| crystal | symmetry | case | method | remark | result |
|---|---|---|---|---|---|
| α-quartz SiO2(0001) with a silanol number of 9.7 OH/nm² (all geminal) | - | etch step (*O)2Si(OH)2 + H2O(g) → (*O)Si(OH)3 + *OH (H2O breaking the Si-O back bond, with a neighbouring group of the surface as the proton's relay), simulation cell of 1.44 nm² | r2SCAN+rVV10 | - | ZPE(TS) − ZPE(adsorbed reactant) -0.09 eV; ZPE correction to the transition-state energy relative to the separated reactants 0.00 eV; ΔZPE_ads (before reaction) 0.09 eV; vibrational zero-point correction to the product energy with respect to the infinitely separated reactants 0.07 eV |
| gas-phase reaction [ZnEtCl]2 → 2 ZnEtCl | - | - | ωB97M-V//PBE0-D3(BJ) | not checked against measurements | Δ_dissH(298 K) 69.0 kJ mol⁻¹; reaction Gibbs free energy at 298 K and 1 bar 22 kJ mol⁻¹; reaction Gibbs free energy at 500 K and 1 bar -14 kJ mol⁻¹; reaction Gibbs free energy at 700 K and 1 bar -49 kJ mol⁻¹ |
| α-Al2O3(0001), hydroxylated, 15.3 bridging OH groups/nm² | - | reaction O-H* + Hf(NEtMe)4 → O-Hf(NEtMe)3* + HNEtMe (first ligand exchange), A = 1.37 nm² per surface cell | rev-vdW-DF2//r2SCAN+rVV10 | r2SCAN+rVV10 missed its lab check on barriers | activation energy from the adsorbed state 0.42 eV; transition-state energy relative to the separated reactants -0.63 eV; barrier for the back reaction of the adsorbed products 0.01 eV |
| diamond cubic Si | Fd-3m | Ge on Si's site next to interstitial Si, charge +2, C2v symmetry | HSE06 at r2SCAN's lattice | - | average Si–Si bond length over 4 bonds to the defect Si in a 64-site supercell with one k-point 2.467 angstrom |